First-principles data

AlVO3 (P1) was studied in r2SCAN+U, where its E_form equals -2.9 eV/atom. Rb2GeO2S (P-1) was studied in DFT-r2SCAN, where its n(Rb 4p) per atom summed over filled states equals 6.0, its occupied Rb 4p band centre relative to the VBM equals -9.76 eV, its n(Ge 4s) per atom summed over filled states equals 0.7, its occupied Ge 4s band centre relative to the VBM equals -7.39 eV, its n(Ge 4p) per atom summed over filled states equals 1.4 and its occupied Ge 4p band centre relative to the VBM equals -4.64 eV. La5S7 (C2/m) was studied in r2SCAN+rVV10, where its rigidity modulus equals 30.7 GPa, its Young's modulus E equals 80.7 GPa, its Poisson ratio (ν) equals 0.31, its theoretical density equals 4.75 g/cm3, its bulk modulus (K) equals 71.2 GPa and its elastic anisotropy index Aᵁ equals 0.44. Experimentally, La5S7 (phase not stated) has a density of 4.87 g/cm³ (x-ray). ZnIrBa2 (Amm2) was studied in DFT-r2SCAN, where its E_form equals -0.2 eV/atom. Within DFT-r2SCAN, BaSrSn (Pnma) is found to have a hydrostatic pressure coefficient of the energy gap of -277 meV/GPa, a calculated slope of Eg versus the natural logarithm of volume of 4.92 eV, a calculated aV (lowest direct gap) of 4.62 eV and a bulk modulus (K) of 17.8 GPa. Within DFT-r2SCAN, Fe5TaZr4 (P4/mmm) is found to have a single-crystal elastic constant C11 of 281 GPa, a single-crystal elastic constant C12 of 81.4 GPa, a single-crystal elastic constant C13 of 82.9 GPa, a single-crystal elastic constant C33 of 271 GPa, a single-crystal elastic constant C44 of 42.5 GPa and a single-crystal elastic constant C66 of 45.6 GPa. Mo2AsP3 (Cm) was studied in DFT-r2SCAN, where its n(P 3p) per atom summed over filled states equals 3.3 and its occupied P 3p band centre relative to EF equals -4.54 eV. Within DFT-r2SCAN, SrCo2GeAs (I4mm) is found to have a free-carrier plasma frequency of 3.01 eV, a √⟨v_F²⟩ of 3.76 ×10⁵ m/s, a resistivity–mean free path product (ρλ) of 21.7 ×10⁻¹⁶ Ω m², a plasma frequency along the direction where it is lowest of 2.98 eV, an ωp,max of 3.02 eV and a best-axis ρλ of 21.1 ×10⁻¹⁶ Ω m². Within r2SCAN+rVV10, C7H6CuN5 (P2_1) is found to have a CBM effective mass of 9.70 m₀. ZnYNaCl6 (P-31c) was studied in r2SCAN+rVV10, where its CBM effective mass equals 1.50 m₀. Within DFT-r2SCAN, Ru2LaP2 (I4/mmm) is found to have a CIELAB lightness L* of 72, a CIELAB red-green coordinate a* of 0.00, a b* (CIELAB color) of -3 and a colour coordinate C* (CIELAB) of 3. Within DFT-r2SCAN, Sn5Ag3Ca2 (Cmc2_1) is found to have a nearest-neighbour bond length d(Ag–Sn) of 2.77 Å, a nearest-neighbour bond length d(Ca–Ag) of 3.15 Å and a nearest-neighbour bond length d(Ca–Sn) of 3.28 Å. Rh2NiCr (P4/mmm) was studied in DFT-r2SCAN, where its imaginary dielectric function ε2 (interband only) at 3 eV equals 18 and its imaginary dielectric function ε2 (interband only) at 5 eV equals 5.3. Sc2Ti2N3 (C2/m) was studied in DFT-r2SCAN, where its electronic DOS at the Fermi energy equals 0.38 per eV per atom. BiSnCa4H (Cmcm) was studied in r2SCAN+rVV10, where its n(Sn 5s) per atom summed over filled states equals 1.7, its occupied Sn 5s band centre relative to the VBM equals -6.54 eV, its n(Sn 5p) per atom summed over filled states equals 4.5, its occupied Sn 5p band centre relative to the VBM equals -0.93 eV, its n(Bi 6s) per atom summed over filled states equals 1.8 and its occupied Bi 6s band centre relative to the VBM equals -10.48 eV. Within r2SCAN shifted to the HSE06 gap, YLa3Cs4O8 (R-3m) is found to have a refractive index in the long-wavelength limit of 1.91, an ion-clamped dielectric constant of 3.65, a refractive index at 589 nm of 1.95, a long-wavelength birefringence of 0.059, a Δn at 589 nm of 0.062 and an Abbe value of 35. Sc6P2SeS3 (C2/m) was studied in DFT-r2SCAN (remark: metallic, and in good metals electrons carry most of the heat), where its Pugh's ratio B/G equals 1.53, its longitudinal speed of sound equals 6.97 km s⁻¹, its transverse speed of sound equals 4.12 km s⁻¹, its average elastic wave velocity vm equals 4.57 km s⁻¹, its Debye temperature equals 513 K and its minimum lattice thermal conductivity κ_min equals 1.2 W/(m·K). Zn7Ni5La (Imm2) was studied in DFT-r2SCAN, where its E_form equals -0.3 eV/atom. RbCuInF6 (Imma) was studied in DFT-r2SCAN, where its E above hull equals 37 meV atom⁻¹, its atomisation energy per atom equals 3.91 eV/atom and its theoretical density equals 4.12 g/cm3. Sn2SrSe3 (P-3m1) was studied in r2SCAN+rVV10, where its energy spacing of the two uppermost valence bands equals 1.59 eV. Within DFT-HSE06, KCaC2O6 (C2/c) is found to have a calculated band gap of 0.0 eV. Within DFT-r2SCAN, TaGeAs (P4/nmm) is found to have a Bader partial charge averaged over Ta sites of 1.34 e, a Bader partial charge averaged over Ge sites of -0.46 e and a Bader partial charge averaged over As sites of -0.88 e. Within DFT-r2SCAN, Rh4MgLa2P3 (P-4m2) is found to have an optical absorption per unit volume of a small spherical particle in water between 400 and 700 nm of 13 μm²/μm³ and an optical absorption per unit volume of a small spherical particle in water between 700 and 1350 nm of 6.5 μm²/μm³. Within r2SCAN + SOC, VZr6Te2 (P-62m) is found to have an orbital contribution to the V magnetic moment with spins oriented along the c axis of -0.032 μ_B and a V orbital magnetic moment (spin quantization axis along a) of -0.033 μ_B.